Computed values

a 3-layer stack of WSe2 in AbA CaC AcA stacking, sites lettered from the bottom, anions in capitals by optB86b-vdW (remark: not checked against measurements) => VB edge position relative to E_vac on the upper side -5.091 eV, conduction band minimum relative to the top vacuum level -3.913 eV
the reaction CHCHO* → HCO* + CH* on Ru(10-11) by rev-vdW-DF2 => C–C separation in the transition state of the bond undergoing scission 1.71 angstrom, TS imaginary mode frequency with a frozen slab (absolute value) 474 cm-1, net adsorbate charge at the transition state from Bader analysis -0.89 e, zero-point vibrational energy correction to the forward reaction barrier -0.11 eV
Co (P63/mmc), (0001) cleavage through a layer of substitutional Mo on Co sites, 4.78 Mo per nm² or 1 per 4 primitive cells of the plane, neutral cell, cut between atomic planes 1.98 Å apart by PBEsol => maximum local magnetic moment at a rigid opening of 0.25 Å 1.72 μ_B, maximum local magnetic moment at a rigid opening of 0.45 Å 1.76 μ_B, maximum local magnetic moment at a rigid opening of 0.55 Å 1.77 μ_B, maximum local magnetic moment at a rigid opening of 0.65 Å 1.77 μ_B, maximum local magnetic moment at a rigid opening of 0.9 Å 1.78 μ_B, maximum local magnetic moment at a rigid opening of 1.4 Å 1.79 μ_B
amorphous 3:1:1 indium-gallium-zinc oxide, In atom (bonded to 6 O; to 5 O without the defect; 2.63 Å from the defect) at interstitial H (charge -1; as a hydroxyl; nearest metals Zn at 2.3 Å, Zn at 2.4 Å, Ga at 2.5 Å, Ga at 2.6 Å and In at 2.6 Å) by r2SCAN (remark: such values missed their lab check, which had only other elements; a learned potential made the glass; it may ionize in a larger cell; metals trap two of the electrons, and in HSE06 such forms are almost never as stable as charge +1) => ¹¹⁵In quadrupolar coupling constant C_Q 179 MHz, EFG tensor asymmetry 0.87
RbTe6 (C2/c), r2SCAN structure, axes b < a < c by r²SCAN + spin-orbit coupling + Boltzmann transport with a constant mean free path (remark: the same calculation in r2SCAN missed its lab check; without dispersion, so weakly bound layers or chains may lie too far apart; so anisotropic that a polycrystal's value can lie far from the mean; numerically unsure, as it hardly conducts in one direction) => direction-averaged ordinary low-field Hall coefficient R_H at 295 K (negative for electrons) 9.14 ×10⁻¹⁰ m³/C
a single Mo adatom on two layers of pseudomorphic Nb on Ta(110) by r²SCAN+rVV10 (remark: not checked against measurements; the added element's arrangement is assumed) => ΔE_hop, easy direction 0.364 eV
amorphous SiO2 with 4.1 OH/nm², reaction [C7H17NO2Si]H* + MoO2Cl2 → [C7H17NO2Si]MoO2Cl* + HCl at a full inhibitor layer of (3-aminopropyl)triethoxysilane (bound by APTES + H* → SiC7H18NO2* + C2H6O; 1.4 per nm²), 1.45 nm² cell, gas at 10 Pa by transition-state theory on optB88-vdW//r²SCAN+rVV10 (remark: not checked against measurements; one patch of a glass that a learned potential made; the slab has a lower form; with estimated vibrations) => log10 of the site-normalized net reaction rate in s⁻¹ at 250 °C, with competing channels neglected -2.9, log10 of the site-normalized net reaction rate in s⁻¹ at 400 °C, with competing channels neglected -2.3, log10 of the site-normalized net reaction rate in s⁻¹ at 550 °C, with competing channels neglected -1.8
surface step CHCH(CH)O* + O* → CHCH(C)O* + OH* on the (211) face of iridium by harmonic transition-state theory on RPBE//rev-vdW-DF2 => log10 of the site-normalized forward rate constant in s⁻¹ at unit coverages, 200 °C -5.4, log10 of the site-normalized forward rate constant in s⁻¹ at unit coverages, 300 °C -2.2, log10 of the site-normalized forward rate constant in s⁻¹ at unit coverages, 400 °C 0.1, log10 of the reverse rate coefficient in s⁻¹ per surface site at 300 °C, for unit coverages of the reacting species -1.4
amorphous 4:2:3 indium-gallium-zinc oxide, O atom (bonded to 2 In and 1 Ga; 1.66 Å from the defect) at interstitial H (charge +1; as a hydroxyl; nearest metals Ga at 2.4 Å, In at 2.7 Å, Ga at 2.8 Å, In at 2.8 Å and In at 2.8 Å) by r2SCAN (remark: not checked against measurements; a learned potential made the glass; without the cell's charged background, about 0.2 eV higher per unit of positive charge; with the core hole its sign may differ) => O 1s XPS binding energy shift (initial-state approximation) referenced to the mean of all O sites in the defect-free film -0.17 eV, O 1s binding energy shift in the initial-state approximation, relative to the same atom without the defect 0.45 eV
As-doped SnO2 (P42/mnm, 4.17% of Sn sites substituted, 1.1×10²¹ cm⁻³), periodic array of neutral dopants, at the undoped r2SCAN lattice, no spin-orbit coupling by r2SCAN (remark: the same calculation in HSE06 missed its lab check) => calculated E_g(charged) − E_g(neutral) for the undoped host with as many extra electrons in jellium -0.007 eV, upward shift of the absorption onset energy (pristine host, same electron density, uniform neutralising background) 1.483 eV, optical effective mass for the same electron doping modelled by a uniform neutralising background instead of dopants 0.405 m0, unscreened ω_p of the jellium-compensated pristine host at equal electron concentration 1.98 eV
O vacancy decorated with NH near the interface of amorphous SiO2 on amorphous InGaZnO4, 3.3 Å into the amorphous InGaZnO4 from interface 1 by HSE06 (remark: one site in one model) => net spin moment of the cell at charge +1 1 μ_B, maximum on-site spin moment from Hirshfeld partitioning, on N, charge state +1 0.68 μ_B
interstitial Zn atom in densified a-SiO2, charge 0, mean over cells' lowest sites by r2SCAN (remark: not checked against measurements; the glass is a bond-switching model) => solution energy with respect to elemental bulk Zn 1.55 eV, E_sol vs. isolated Zn atom 0.07 eV
SiICH3* on Si-terminated TaSi2(10-12) by rev-vdW-DF2 (remark: some starts fell apart, so it may be short-lived) => r(Si–I) within the adsorbate 2.61 angstrom
beta-Si3N4 (P63/m), Si on N's site next to a vacancy of N, charge 0, on the N site with 3 Si at 1.73 Å and the N site with 3 Si at 1.73 to 1.74 Å, atom: Si with 4 Si at 2.14 to 2.33 Å, part of the defect by HSE06 ΔSCF on r²SCAN geometries (remark: such values missed their lab check; the frozen core may make Si's shifts 10 to 20% too large) => Si 2p core-level binding energy shift from the defect-free crystal -3.92 eV
C (Fd-3m), Zn on C's site, charge +1, 3 unpaired electrons, no free-carrier scattering, 1e20 defects/cm³, 300 K, relaxation-time approximation by r²SCAN + T-matrix and Boltzmann transport (remark: this method missed its lab check on dopants that give free carriers; leaves out scattering by the defect's spin or reorientation) => frequency below which phonons carry 50% of the heat 11 THz, phonon MFP at 50% thermal conductivity accumulation 190 nm
atomic Al adsorbed on Al/Ni-terminated NiAl(110) precovered with 10.7 O per nm², 0.94 nm² cell by rev-vdW-DF2 => nearest-neighbour Al_ads–Ni_surf distance 2.44 angstrom, shortest Al(adsorbate)–Al(surface) bond length 2.70 angstrom
Hf-doped 2H-WS2 monolayer (free-standing) with Hf replacing W and a neighbouring adsorbed H atom by r²SCAN+rVV10 (remark: the same atoms are lower as another defect; not checked against measurements) => formation energy when neutral (from hcp Hf, H2 gas and bcc W) -0.26 eV
extra Ga atom in OSG (SiCOH) with a CH3:Si ratio of 1:3, Fermi level at mid-gap by DD-PBE0 on r²SCAN geometries (remark: not checked against measurements; the glass is a bond-switching model) => charge state with the lowest formation energy 1 e
clean (110) facet of W, reaction Ru(dmbd)(CO)3 → Ru(dmbd)(CO)2* + CO* (Ru(dmbd)(CO)3 = tricarbonyl(2,3-dimethylbutadiene)ruthenium), 1.13 nm² cell by optB88-vdW//r²SCAN+rVV10 (remark: not checked against measurements) => reaction energy from the separated reactants to the adsorbed products -4.57 eV
CoSi2 (Fm-3m), interstitial Au diffusion by RPBE on r²SCAN geometries (remark: not checked against measurements; a lower, disordered structure isn't counted) => activation energy for migration in three dimensions 2.81 eV, formation energy of the highest transition state for Au migration, referenced to bulk Au 4.26 eV
TaB2 (P6/mmm), V_B–H complex, H next to 3 Ta and 4 B by r2SCAN (remark: the real crystal is probably full of vacancies, unlike this ideal one) => energy quantum of the softest of the three localised hydrogen vibrations with the host held fixed 118 meV, H vibrational energy ħω (middle of three modes, frozen host lattice) 148 meV, highest H vibrational frequency ħω in the rigid-lattice approximation 148 meV
H interstitial close to the Si(110)/SiO2 interface, 0.0 Å into the Si from interface 2, bonded to 1 O at charge +1, bonded to 1 Si at charge -1 by r2SCAN (remark: one site in one model; its depth differs with its charge; the same calculation in HSE06 missed its lab check) => disproportionation energy U_eff for 2 D^q → D^(q+1) + D^(q−1), q = 0 -0.34 eV
amorphous Ga-Zn mixed oxide with a molar Ga-to-Zn ratio of 1:2, Zn atom (neighbours O at 2.04, 2.05, 2.07, 2.19 and 2.20 Å; nearest metal Ga at 2.84 Å; 4.2 Å from the defect) at an O vacancy (charge +1; the missing O was bonded to 2 Ga and 2 Zn; nearest metals Zn at 1.7 Å, Ga at 1.8 Å, Ga at 2.2 Å, Zn at 2.9 Å and Ga at 3.6 Å) by LAK on r²SCAN geometries (remark: not checked against measurements; a learned potential made the glass; the isotropic part lacks core polarization; this form is never the stable one in HSE06) => ⁶⁷Zn isotropic hf coupling 11.6 MHz, ⁶⁷Zn hyperfine principal value (smallest in magnitude) 11.5 MHz, ⁶⁷Zn HFC tensor principal value of intermediate magnitude 11.5 MHz, ⁶⁷Zn hyperfine tensor eigenvalue of greatest magnitude 11.9 MHz
Σ13[001](320) symmetrical tilt grain boundary in body-centered cubic iron by RPBE (remark: not checked against measurements; may depend on the cell's size) => work of separation 3.18 J/m^2
baddeleyite-type HfO2, F(O)–Sn(Hf), charge -1, on the O site with 3 Hf at 2.04 to 2.14 Å by r2SCAN (remark: such values missed their lab check) => defect-induced change in the 1s binding energy of one oxygen atom 3.2 Å from the center of the defect (initial-state model, relative to the perfect crystal) -0.08 eV, initial-state O 1s core-level binding-energy shift relative to the perfect crystal, averaged over 2 atoms 3.4 Å from the defect center -0.21 eV, defect-induced change in the 1s binding energy of one oxygen atom 3.5 Å from the center of the defect (initial-state model, relative to the perfect crystal) -0.25 eV, initial-state O 1s core-level binding-energy shift relative to the perfect crystal, averaged over 2 atoms 3.6 Å from the defect center -0.08 eV, defect-induced change in the 1s binding energy of one oxygen atom 4.5 Å from the center of the defect (initial-state model, relative to the perfect crystal) -0.37 eV, defect-induced change in the 1s binding energy of one oxygen atom 5.0 Å from the center of the defect (initial-state model, relative to the perfect crystal) -0.39 eV
adsorbed SiCl2I2 on Ni/Si-terminated NiSi(111) by detailed balance with unit sticking on rev-vdW-DF2 (remark: this method missed its lab check on binding energies) => log10 of the desorption rate constant in s⁻¹ at 200 °C 10.7, log10 of the desorption rate constant in s⁻¹ at 300 °C 11.7, log10 of the desorption rate constant in s⁻¹ at 400 °C 12.5
[ZrCl4(H2O)2] (solvent: water), octahedral, singlet by ωB97M-V/SMD//B3LYP-D4 with no outer waters => IAO-derived charge on the zirconium atom 1.30 e, average Cl ligand charge (IAO) -0.43 e, average H2O ligand charge (IAO) 0.22 e, most positive H atomic charge (IAO) 0.452 e
the gas-phase ion-pair formation e⁻ + HfCpBr → HfBr⁺ + Cp⁻ + e⁻ by B2GP-PLYP-D3(BJ)//ωB97X-D3(BJ) (remark: not checked against measurements; a ground state's spin is unsure) => minimum energy thermochemically required for the reaction at 0 K 9.84 eV
an adlayer of CN on Al-terminated Al3Ta(110), 1.4 nm² cell by RPBE//rev-vdW-DF2 (remark: not checked against measurements) => adlayer formation energy per adsorbate at 0.7 nm⁻², from CH4(g), NH3(g) and H2(g) 2.85 eV
gas-phase dissociative ionization e⁻ + Mo(NtBu)2H2 → Mo(NtBu)2H + H⁺ + 2 e⁻ by B2GP-PLYP-D3(BJ)//ωB97X-D3(BJ) (remark: not checked against measurements) => minimum energy thermochemically required for the reaction at 0 K 16.71 eV
breithauptite (NiSb) (P63/mmc) by r²SCAN + spin-orbit coupling (remark: not checked against measurements) => ħ²ω_p² (Drude, E ∥ a) 41.5 eV², square of the intraband plasma energy along the c axis 36.5 eV²
gaseous C6F5⁻, singlet, anion of: pentafluorophenyl radical by ωB97X-D3(BJ) => ZPVE 1.273 eV